ZnLu2O4 in No. 227 / DD-RSH-CAM / calculated lowest direct band-gap energy E_dir 5.903 eV
CdCN2 in No. 166, (11-20)-plane biaxial strain: +3% / DFT (r2SCAN) (remark: without LO-TO splitting) / ω_max(Γ) 2045 cm-1
HgMoO4 in C2/c, +1.6% uniaxial strain along [100] / DFT-PBEsol / ε(0) 13.6
Co2NiAl in No. 123 / DFT (LDA) (remark: without LO-TO splitting) / ω_max(Γ) 367 cm-1